Computed values

| compound | space group | theory | effective hole mass parallel to a [m₀] | hole effective mass along [010] [m₀] | hole effective mass along the c axis [m₀] |
|---|---|---|---|---|---|
| CsZnNpTe3 | Cmcm | r²SCAN+rVV10 | 0.21 | 6.4 | 14 |